First-principles data

Task: estimate the r2SCAN molecular dynamics result for one impact of a neutral 75 eV Ar atom on fluorine-terminated silicon (100) in the 2×1 reconstruction (one F at each end of every dimer) (incident at 0° to the surface normal, trajectory 1.31 Å and 0.63 Å from two Si atoms at 2.5 Å and 3.9 Å below the top respectively, 0 K slab, depth zero at the host's highest atom and increasing inward) (remark: one trajectory, not a mean).
Answer: substrate kinetic energy E$_{k}$ at 550.6 fs 2.74 eV

Q: What does r2SCAN molecular dynamics give for one impact of a neutral 50 eV Ar atom on fluorinated m-HfO$_{2}$(-111) (18.3 F nm⁻²) after 4.6 nm⁻² O → 2 F exchanges (θ = 0°, aim point 0.1 Å from the topmost Hf atom, impact parameters 1.35 Å to F at 1.2 Å above the top and 1.67 Å to F at 1.0 Å above the top, T = 0 K, depth positive below the host's topmost atom and negative above) (remark: one trajectory, not a mean)?
A: The substrate kinetic energy E$_{k}$ at 28.7 fs is 26.02 eV, the substrate kinetic energy E$_{k}$ at 36 fs is 24.67 eV, the substrate kinetic energy E$_{k}$ at 43.1 fs is 21.88 eV, the substrate kinetic energy E$_{k}$ at 50.1 fs is 20.79 eV, the substrate kinetic energy E$_{k}$ at 90.5 fs is 18.26 eV and the substrate kinetic energy E$_{k}$ at 299.6 fs is 10.97 eV.

Q: What does r2SCAN molecular dynamics give for one impact of a neutral 5 eV Cl atom on amorphous SiO2 with 1.4 free OH per nm² (incident along the normal, aimed at a point 0.1 Å from the highest Si atom, on a line that passes 1.28 Å from O at the top and 1.96 Å from H 0.1 Å above the top, slab at 0 K, depths below the host's highest atom, negative above it) (remark: the total energy wasn't well conserved; one trajectory, not a mean; a learned potential made the glass)?
A: The substrate kinetic energy E$_{k}$ at 1.3 fs is 0.00 eV, the substrate kinetic energy E$_{k}$ at 13.3 fs is 0.01 eV, the substrate kinetic energy E$_{k}$ at 25.3 fs is 0.03 eV, the substrate kinetic energy E$_{k}$ at 38.8 fs is 0.93 eV, the substrate kinetic energy E$_{k}$ at 50.8 fs is 2.15 eV and the substrate kinetic energy E$_{k}$ at 77.8 fs is 1.66 eV.

Q: What does r2SCAN molecular dynamics give for one impact of a neutral 25 eV Xe atom on single layer of WSe$_{2}$ (perpendicular impact aimed 0.51 Å off the topmost Se and 1.48 Å off W 1.7 Å under the top, slab held at 0 K, depths counted downward from the highest host atom, negative above it) (remark: one trajectory, not a mean)?
A: The substrate kinetic energy E$_{k}$ at 1.3 fs is 0.00 eV, the substrate kinetic energy E$_{k}$ at 11.6 fs is 0.00 eV, the substrate kinetic energy E$_{k}$ at 22.3 fs is 0.01 eV, the substrate kinetic energy E$_{k}$ at 33.4 fs is 0.18 eV, the substrate kinetic energy E$_{k}$ at 46.1 fs is 3.48 eV and the substrate kinetic energy E$_{k}$ at 49.3 fs is 5.51 eV.